First-principles data

A Mn(Hf) center in tetragonal HfSiO₄ (hafnium(IV) silicate) (I4₁/amd) (charge -1, spin 2, about C2v symmetry, nucleus: Mn with 6 O at 1.97 to 2.22 Å, part of the defect and with the most spin) was studied in r²SCAN on HSE06 geometries (remark: transition-metal guests' couplings missed their lab check; the orbital term is left out, and may be large), where its isotropic ⁵⁵Mn hyperfine coupling a equals -132 MHz and its axial ⁵⁵Mn hyperfine coupling b (A∥ = a + 2b) equals -30.1 MHz.

Within r²SCAN molecular dynamics, the recoil ejection of MoBr from the surface of clean Mo(110) + 1.2 Br/nm² (kick along the outward normal to the group MoBr as a whole with ligands that it shared with its neighbours, which has 10 Mo-Mo and 2 Br-Mo bonds to the surface and whose Mo lies 2.09 Å below the highest atom, 0.84 nm² cell at 0 K, one trajectory after a recoil of 9.467 eV) is found to have a kinetic energy of the MoBr along the normal (at 16.59 fs) of 8.42 eV, a kinetic energy of the MoBr along the normal (at 34.85 fs) of 6.80 eV, a kinetic energy of the MoBr along the normal (at 54.97 fs) of 5.19 eV, a kinetic energy of the MoBr along the normal (at 77.32 fs) of 3.99 eV, a kinetic energy of the MoBr along the normal (at 101.84 fs) of 2.91 eV and a kinetic energy of the MoBr along the normal (at 132.19 fs) of 1.88 eV.

Within HSE06-D3(BJ)//r²SCAN+rVV10, the reaction O-SiH(OH)2* + H2O → O-Si(OH)3* + H2 (co-reactant's ligand exchange; following O-H* + SiH(NMe2)3 → O-SiH(NMe2)2* + HNMe2 and then O-SiH(NMe2)2* + H2O → O-SiH(NMe2)(OH)* + HNMe2 and then O-SiH(NMe2)(OH)* + H2O → O-SiH(OH)2* + HNMe2; the grafted Si is bonded to one O of the surface) on OH-terminated α-cristobalite SiO₂(101) with 4.9 OH nm⁻² as single silanols (1.63 nm² cell) (remark: not checked against measurements) is found to have an adsorption energy before reaction (negative if bound) of -0.74 eV, a reaction energy (from the separated reactants to the separated products) of -0.78 eV, a reaction energy (from the separated reactants to the separated products, at the best site found) of -0.92 eV, a reaction energy (from the separated reactants to the adsorbed products, before desorption) of -0.90 eV and a desorption energy of the gaseous product of 0.12 eV.

Within r²SCAN on HSE06 geometries, the Si(Hf)-Oᵢ complex in polar orthorhombic hafnium(IV) oxide (Pca2₁) (charge +1, spin 1/2, about C1 symmetry, nucleus: O with 1 O at 1.31 Å, 1 Si at 1.81 Å and 1 Hf at 2.87 Å, part of the defect and with the most spin) (remark: the electron may be partly the host's own; in a test radical the isotropic part was over 25% off the all-electron value) is found to have an isotropic ¹⁷O hyperfine coupling a of -76.6 MHz and an axial ¹⁷O hyperfine coupling b (A∥ = a + 2b) of -92.3 MHz.

a regular Si-Si bond with added 2 F near the interface of SiO2 on relaxed Si0.5Ge0.5(001) (0.7 Å into the Si0.5Ge0.5 from interface 2) was studied in HSE (remark: one site in one model; not checked against measurements), where its binding energy (positive if bound) relative to 2 free F atoms (charge 0 before and after) equals 9.07 eV, its binding energy (positive if bound) relative to 2 free F atoms (Fermi level at the VBM of Si0.5Ge0.5) equals 9.07 eV, its binding energy (positive if bound) relative to 2 free F atoms (Fermi level at mid-gap of Si0.5Ge0.5) equals 9.07 eV and its binding energy (positive if bound) relative to 2 free F atoms (Fermi level at the CBM of Si0.5Ge0.5) equals 9.07 eV.

An O atom (bonded to 3 Ga; 3.63 Å from the defect) at interstitial H (charge -1; as a hydroxyl; nearest metals Ga at 2.4 Å, Ga at 2.5 Å, Ga at 2.6 Å, Ga at 2.6 Å and Ga at 2.9 Å) in amorphous Ga2O3 was studied in r²SCAN (remark: such values missed their lab check; a learned potential made the glass; metals trap two of the electrons; includes a lasting rearrangement of the glass), where its quadrupole coupling C_Q of ¹⁷O equals 5.95 MHz and its field-gradient asymmetry η equals 0.23.

Within r²SCAN molecular dynamics, the recoil ejection of Al from the surface of bare Al(110) slab (kick along the outward normal to the Al atom, which has 11 Al-Al bonds to the surface and lies 1.28 Å below the highest atom, 0.90 nm² cell at 0 K, one trajectory after a recoil of 5.462 eV) is found to have a greatest force pulling the Al back of 1.28 eV/Å, a rise of the Al at the greatest force of 0.62 Å, an angle of its flight from the normal (as the Al comes clear) of 0 degrees, a kinetic energy of its lateral motion (as the Al comes clear) of 0.00 eV, a kinetic energy of the slab (as the Al comes clear) of 0.45 eV and a largest displacement in the slab (as the Al comes clear) of 0.31 Å.

an unsupported (001) nanosheet comprising 6 cationic layers of t-ZrO₂ (P42/nmc) (indexed on a 3.6 × 3.6 × 5.2 Å cell, with 1 HCl taken up on each face per 26 Å² cell) was studied in r²SCAN on r²SCAN+rVV10 geometries (remark: not checked against measurements; the film left that phase as it relaxed, and what it became depends on the search; the bare film is only metastable), where its energy change from the bare film (per HCl taken up, negative if favorable) equals -1.651 eV.

interstitial H near the interface of Si3N4 on Si(111) (0.9 Å into the amorphous Si3N4 from interface 1, bonded to 1 N at charge +1, bonded to 1 N at charge -1) was studied in HISS (remark: one site in one model; one charge is only metastable; the H stays a proton, with its electrons on the stack's own atoms; the same calculation in HSE06 missed its lab check), where its transition level above valence band of Si (+1/0) equals 2.16 eV and its transition level above valence band of Si (+1/-1) equals 1.71 eV.

Within ωB97M-V//ωB97X-D3(BJ), the gas-phase dissociation LaCl2(OEt)⁻ → LaCl(OEt)⁻ + Cl (remark: not checked against measurements) is found to have a dissociation energy at 0 K of 5.40 eV.

interstitial B near the interface of amorphous Al2O3 on amorphous InGa3Zn2O8 (1.4 Å into the amorphous InGa3Zn2O8 from interface 2, bonded to 4 O at charge +3, bonded to 1 Ga + 2 O at charge +1, Fermi level at the VBM of amorphous InGa3Zn2O8, against α-rhombohedral B) was studied in HSE (remark: one site in one model; includes a wider rearrangement of the stack; not checked against measurements), where its formation energy (charge +2) equals -5.06 eV.

Within ωB97X-D3(BJ), the gas-phase protolysis Pt(MeCp)(CH3)3 + CH3CH2OH → Pt(CH3CH2O)(MeCp)(CH3)2 + CH4 is found to have an activation entropy at 298 K and 1 bar (from separated reactants, singlet path) of -176.2 J/(mol K) and a zero-point contribution to the activation enthalpy (from separated reactants, singlet path) of -9.5 kJ/mol.